Computed values

Compound & Symmetry & Case & Functional & Remark & Result \\
\hline
amorphous ternary oxide containing indium and zinc in a mole ratio of 1 to 5 & - & Zn atom (bonded to 4 O; to 5 O without the defect; 2.55 Å from the defect) at interstitial H (charge -1; as a hydroxyl; nearest metals Zn at 2.5 Å, Zn at 2.5 Å, Zn at 2.6 Å, Zn at 2.7 Å and In at 2.9 Å) & HSE06 on r2SCAN geometries & such values missed their lab check; a learned potential made the glass; it may ionize in a larger cell; metals trap two of the electrons, and in HSE06 such forms are almost never as stable as charge +1; includes a lasting rearrangement of the glass & zinc-67 quadrupolar coupling C_Q 34.2 MHz \\
monoclinic HfO2 & P21/c & W-on-Hf substitution paired with a Sr-on-Hf substitution, spin-1/2 center with charge -1 and roughly C1 symmetry & DD-PBE0 on HSE06 geometries & - & total spin population on the Hf atoms 0.03 electrons; total spin population on the O atoms 0.23 electrons; total spin population on the Sr atoms 0.00 electrons; total spin population on the W atoms 0.73 electrons \\
β-Ga2O3 & C2/m & Zr-on-Ga substitution paired with a Fe-on-Ga substitution, lowest-energy configuration for each charge state & r²SCAN & the supercell may bias an open shell's anisotropy; not checked against measurements & lowest eigenvalue of the elastic dipole tensor in charge state +1, with the Fermi level at the VBM (positive for lattice expansion) 10.3 eV; middle eigenvalue of the elastic dipole tensor, charge state +1, EF at the valence band maximum (positive for lattice expansion) 11.8 eV; P_max(q = +1, EF = E_VBM), largest eigenvalue of the elastic dipole tensor (positive = expansion) 12.8 eV \\
polar orthorhombic (Pca21) Hf0.5Zr0.5O2 with Er on 6.25% of the cation sites and compensating vacancies on 1.56% of the O sites & - & clamped to the polar phase's (001) plane at +2% biaxial strain, in its own lowest orientation, one quasi-random Hf15Zr15Er2O63 cell & r2SCAN+rVV10 & - & effective CN of O 3.3; mean bond length around O 2.148 Å \\
β-Si3N4(0001) with 6.0 NH2 and 6.0 NH per nm² & - & band of the antisymmetric N-H stretch of weakly hydrogen-bonded NH2 bonded to Hf and Si (the higher in wavenumber of 2 such; one mode per cell) at the reacting site after the step N-H* + N-HfCl3* → (N)2HfCl2* + HCl (earlier: HfCl4 binds at N-H and loses Cl as HCl), 1.5 nm² cell & rev-vdW-DF2 & not checked against measurements; the product may have lower forms & IR intensity per cell from the dynamic dipole normal to the surface 6.7 km/mol \\
aqueous conversion of [Cd(C2H4NO2)(OH)(H2O)4] (octahedral, singlet, ligand bound by 1 amine N) to [Cd(C2H4NO2)(OH)(H2O)] (tetrahedral, singlet, ligand bound by 1 amine N and 1 carboxyl O) & - & balanced by liquid water; ligand, in any protonation state: glycinate & LC-ωPBE-D3(BJ)/SMD//B3LYP-D4 with no outer waters & not checked against measurements & ΔG°(25 °C) -38.6 kJ mol⁻¹ \\
IrAl3 & P63/mmc & Na3As-type, (01-10)[2-1-10] shear, other stress components relaxed & GGA-PBEsol & the same calculation in r2SCAN missed its lab check; the crystal gives way abruptly & ideal shear strength τ_max (first peak of true stress vs. strain) 8.40 GPa \\
wurtzite InN & - & C-on-N substitution, charge q = 0, spin moment 1 μB, orientationally averaged & HSE06 (partly with r2SCAN force constants) + T-matrix and Boltzmann transport & the same calculation in r2SCAN missed its lab check; leaves out scattering by the defect's spin or reorientation; rough, as its electronic state depends on the k-points & defect concentration for a 10% reduction in lattice thermal conductivity at 300 K 3.4e+18 cm⁻³; defect concentration for a 50% reduction in lattice thermal conductivity at 300 K 5e+19 cm⁻³ \\
CdTe & F-43m & Cd-site Na at the 30° Te-core Shockley partial, 1/6⟨112⟩ Burgers vector, ⟨110⟩ line direction, (111) glide plane, lowest-energy core among those tried, defects 18.5 Å apart along the line & HSE06 on r2SCAN geometries & not checked against measurements & equilibrium charge state q at the dislocation core for EF = E_VBM + 57% of Eg 1 e; equilibrium charge state q in the bulk for EF = E_VBM + 57% of Eg -1 e \\
Ga3AlP4 & P-43m & Mn on Al's site, an ordered alloy, with the pure elements as reservoirs & rev-vdW-DF2 with HSE06 band edges & not checked against measurements & ΔHf (EF = E_VBM + Eg/2) 1.58 eV; favoured charge state with the Fermi energy at the middle of the band gap -1 e \\
quartz (SiO2) & P3221 & O vacancy paired with a Zr-on-Si substitution, overall spin moment 0 μB when the defect charge is +2, 1 μB when it is +1, metastable arrangement when it is +2 & DD-r2SCAN & one charge is never the lowest (negative U); such values missed their lab check & lattice relaxation energy in charge state +2, starting from the relaxed structure of charge state +1 3.94 eV; lattice relaxation energy in charge state +1, starting from the relaxed structure of charge state +2 1.47 eV \\
two-step thermal ALD of Rh on Rh(100) (first CpRh(CH2=CHCH=CH2), then H2O) & - & doses: 10 Pa for 2 s then 100 Pa for 10 s, with 5 s purges & a mean-field microkinetic model on r2SCAN+rVV10//rev-vdW-DF2 (worse than guessing on published processes) & this model missed its lab check; the precursor already loosens a ligand as it lands; the model has no sink for the precursor's carbon, so any that stays limits growth; no sign that the precursor is stable; saturation is unsure, as dense layers rebuild the surface & atomic layer deposition window, upper temperature (scanned 50–400 °C) 400 °C \\
TiSi & Pnma & dissolved Zr, rich limits set by the pure elements or spontaneous vacancies, ignoring other compounds & r²SCAN & this method missed its lab check & activation energy for Ti-vacancy-mediated diffusion at equilibrium under Ti-rich conditions, referenced to the most stable site 6.85 eV; equilibrium activation energy Q for diffusion via Ti vacancies in the Si-rich limit, measured from its lowest-energy site 5.24 eV \\
gaseous MoCp(CO)2 & - & name: dicarbonyl(cyclopentadienyl)molybdenum & binary-encounter-Bethe (BEB) theory on G0W0 levels//ωB97X-D3(BJ) & not checked against measurements & electron collisional ionisation rate coefficient in a Maxwellian plasma with kT_e = 2 eV 1.7e-15 m³/s; electron collisional ionisation rate coefficient in a Maxwellian plasma with kT_e = 3 eV 9.1e-15 m³/s; electron collisional ionisation rate coefficient in a Maxwellian plasma with kT_e = 5 eV 4.4e-14 m³/s; electron collisional ionisation rate coefficient in a Maxwellian plasma with kT_e = 10 eV 1.9e-13 m³/s \\
hydroxylated rutile SnO2(110), with 4.7 terminal OH and 4.7 bridging OH per nm² & - & ordered monolayer of the aminosilane C16H37NSi (O-H* + R-SiMe2(NMe2) → O-SiMe2R* + HNMe2, R = dodecyl), 3.11 molecules per nm², 2 per cell & rev-vdW-DF2 & this kind of calculation missed its lab check; sensitive to the slab's thickness; such tilts were far too large & avg. tail tilt vs. surface normal 51 deg \\
clean cubic TaN(100) in a distorted geometry & - & O atom (bonded to C, and to Ta of the surface) of intact adsorbed CF3COOH, surface concentration Γ = 0.65 nm⁻² & r2SCAN ΔSCF on r2SCAN+rVV10 geometries & its lab check passed, but had no case like this; the thin slab distorts; the surface is metastable, as it has a lower form; the slab is probably too thin, so it may be 0.4 eV off & O 1s binding energy (referenced to the Fermi level, calibrated to one measured line) 531.19 eV \\